monoclinic CaLa₃Mg (C2/m, #12) by r2SCAN → stiffness coefficient c46 -1.5 GPa